r²SCAN gives CaAu4Ga4 (P42/nmc) a width of the photon-energy range with hyperbolic dispersion of 0.00 eV and an absorptive part ε2 of the interband dielectric function averaged from 800 to 2500 nm of 51.

r²SCAN gives tetragonal CaVMnP2 (I-4m2) a Ca 3d partial density of states at the Fermi level per eV per Ca atom of 0.18, a V 3d partial density of states at the Fermi level per eV per V atom of 0.95, a Mn 3d partial density of states at the Fermi level per eV per Mn atom of 0.42 and a P 3p partial density of states at the Fermi level per eV per P atom of 0.12.

r²SCAN predicts that tetragonal Hf3MnPt12 (P4/mmm) has a principal EFG component Vzz at the Mn site of 0.47 ×10²¹ V/m², a ηQ(Mn) of 0.00, a magnitude of the Mn quadrupole coupling constant of 3.76 MHz and a highest Mn NQR frequency of 1.13 MHz.

r2SCAN+rVV10 gives tetragonal AgAuAl2Te4 (I-42m) a density-of-states mass of conduction electrons of 0.12 m_0, a conduction-band effective DOS at room temperature of 1.1e+18 cm⁻³, an energy separation to the next conduction band of 0.96 eV, a mh* of 0.50 m_0, a valence band DOS mass of 1.1 m_0 and a NV (300 K) of 2.9e+19 cm⁻³.

r²SCAN gives trigonal CaPdAsO6 (P312) an O 2p orbital occupancy per atom of 4.9 and a barycentre of the filled part of the O 2p band referenced to the Fermi energy of -2.80 eV.

r2SCAN+rVV10 predicts that monoclinic C16H36Ag2N4O5 (C2) has a density-of-states mass of conduction electrons of 2.0 m_0, a conduction-band effective DOS at room temperature of 7.1e+19 cm⁻³, an energy separation to the next conduction band of 0.10 eV, a mh* of 6.8 m_0, a valence band DOS mass of 8.8 m_0 and a NV (300 K) of 6.6e+20 cm⁻³.

r²SCAN gives HoNiGe (Pnma) an unscreened intraband plasma energy of 3.63 eV, a minimum unscreened plasma energy over polarizations of 3.21 eV, a lowest volume plasmon energy Ep of 16.18 eV, a solar absorptance αs (opaque) of 51 %, a daylight transmittance of a 10 nm film of 33 % and a width of the photon-energy range with hyperbolic dispersion of 0.00 eV.

r²SCAN predicts that rhombohedral CuIn4SnS8 (R3m) has a DOS at the Fermi level of 0.18 per eV per atom.

r2SCAN+rVV10 gives triclinic C8H21O4PS (P-1) an effective mass of electrons of 2.90 m_0.

r²SCAN predicts that tetragonal HfIrPdZn (I-4m2) has a Zn 3d orbital occupancy per atom of 9.9 and a barycentre of the filled part of the Zn 3d band referenced to the Fermi energy of -7.48 eV.

HSE06 gives tetragonal Nd4Si2O7Se3 (I4_1/amd) (remark: 4f levels left out) a calculated E_gap of 3.3 eV.

r2SCAN+rVV10 predicts that Bi2CrSe4 (C2/m) has a calculated density of 7.21 g/cm3.

r²SCAN predicts that rhombohedral Ra2EuBiO6 (R-3) has a crystal binding energy relative to isolated atoms of 4.86 eV atom⁻¹, a calculated density of 8.98 g/cm3 and an energy of formation including the spin-orbit interaction of -2.380 eV atom⁻¹.

r²SCAN predicts that rhombohedral Cs2BiCu3F12 (R-3m) has a Fermi-level density of states g(EF) in the presence of SOC of 0.10 per eV per atom.

r²SCAN predicts that tetragonal Ti4CrSi3 (I4/mcm) has a formation energy of -0.7 eV atom⁻¹.

r²SCAN predicts that orthorhombic Li3TaO4 (Pmn2_1) has a hole effective mass along the c axis of 4.4 m_0, an a-axis hole mass mh,a of 7.1 m_0 and a mh* along b of 12 m_0.

r²SCAN predicts that orthorhombic AuSn3As2 (Immm) has an unscreened intraband plasma energy of 6.63 eV, a minimum unscreened plasma energy over polarizations of 6.03 eV, a lowest volume plasmon energy Ep of 15.22 eV, a −Re(ε)/Im(ε) at a wavelength of 633 nm of 0.97, a solar absorptance αs (opaque) of 21 % and a daylight transmittance of a 10 nm film of 13 %.

r2SCAN+rVV10 gives Ag3AlTe4 (I-42m) an average Bader charge of Ag of 0.14 e, an average Bader charge of Al of 1.97 e and an average Bader charge of Te of -0.59 e.

r²SCAN gives NaTlOsF6 (P312) a calculated minimum direct band gap of 0.73 eV and a calculated band gap in the presence of spin-orbit coupling of 0.64 eV.

r²SCAN predicts that cubic NiAuBi (F-43m) has a DOS at the Fermi level of 0.43 per eV per atom.

r²SCAN gives orthorhombic CaLaSn4 (Cmcm) an unscreened intraband plasma energy of 3.23 eV, a minimum unscreened plasma energy over polarizations of 2.50 eV, a lowest volume plasmon energy Ep of 12.89 eV, a −Re(ε)/Im(ε) at a wavelength of 633 nm of 0.28, a solar absorptance αs (opaque) of 36 % and a daylight transmittance of a 10 nm film of 20 %.

r²SCAN predicts that orthorhombic ScTaCo2Bi2 (Pmn2_1) has a density-of-states mass of conduction electrons of 3.2 m_0, a conduction-band effective DOS at room temperature of 1.4e+20 cm⁻³, an energy separation to the next conduction band of 0.00 eV, a mh* of 0.92 m_0, a valence band DOS mass of 1.6 m_0 and a NV (300 K) of 4.9e+19 cm⁻³.

HSE06 predicts that cubic Na3AlH6 (Fm-3m) has a calculated E_gap of 3.5 eV.

r²SCAN gives tetragonal ScCd2Sn (P4/mmm) an interband contribution to ε2 at 3 eV of 13 and an interband contribution to ε2 at 5 eV of 7.2.